compound & symmetry & system & theory & average volume per atom [Å³ per atom] \\
\hline
Sr7Sc6ZrO18 & R-3, rhombohedral & - & DFT (r2SCAN) & 14.5 \\
CuHg2Si2F13 & P-1, triclinic & treated as non-magnetic & DFT (r2SCAN) & 14.8 \\
CuHgPCl & C2/m, monoclinic & - & r²SCAN+rVV10 & 22.7 \\
BiMoSbSe5 & P-1, triclinic & - & r²SCAN+rVV10 & 25.7 \\
BaAuInO4 & P4/nmm & - & DFT (r2SCAN) & 17.2 \\
RuO4 & C2/c, monoclinic & treated as non-magnetic & r²SCAN+rVV10 & 14.4 \\
Cu2MoTe5 & P-1, triclinic & - & r²SCAN+rVV10 & 25.8 \\
Ti8Tc3Ni5 & Pm-3m, cubic & - & DFT (r2SCAN) & 13.9 \\
Li3Nb6O11 & P-3m1, trigonal & - & DFT (r2SCAN) & 11.6 \\
Fe2AlSb & P-3m1, trigonal & - & r²SCAN+rVV10 & 16.9 \\
BeTiN2 & P3m1, trigonal & - & DFT (r2SCAN) & 8.8 \\
Sr3La2As4 & P21, monoclinic & - & DFT (r2SCAN) & 30.2 \\